crystal; symmetry; case; method; remark; result
Gd2Ni3; Cmce; -; r²SCAN; -; net spin moment 2.93 μB/atom
Ga15BN16(411); Im-3m; -; r²SCAN; perhaps lowered by a distortion; surface energy γ 0.62 J/m2
Ga2Al4O9; P-3c1; Cu in an interstitial position (Cu_i); the study of a defect (r2SCAN, against HSE06's band edges, with one trapped carrier's self-interaction removed); -; "defect formation energy at mid-gap under the most favorable growth conditions 4.56 eV; Cu_i formation energy (EF at midgap, elemental Cu reference) 4.56 eV"
CsBr2F(110); P4/mmm; -; r2SCAN+rVV10; -; "electron affinity χ from a semilocal functional 3.71 eV; ionisation potential from a semi-local functional 5.97 eV"
MgTi12Ni4Al8C4; F-43m; NSP calculation; r²SCAN; -; volume per atom 13.2 A^3/atom
Tm3Pt4; R-3; -; r²SCAN; -; E_form -1.39 eV/atom
1T-chromium ditelluride; P-3m1; -; r2SCAN+D3; -; bulk modulus B0 40 GPa
sulvanite-type copper tantalum selenide; -; -; r2SCAN+rVV10; -; "G-modulus 26 GPa; modulus of elasticity 64 GPa"
ScV2Ga4; I4/mmm; (101) surface; RPBE; -; adsorption energy of CO calculated with the RPBE functional -1.242 eV
ThTcBr; R-3m; -; r2SCAN+rVV10; -; volume per atom 27.7 A^3/atom
Sc2Zr3N4; C2/m; -; r²SCAN; -; bulk modulus B0 198 GPa
tetra-auricupride (CuAu); -; (101)-oriented surface; RPBE; relaxed again to a volume 8% larger than its try's; DFT (RPBE) adsorption energy for N* 2.23 eV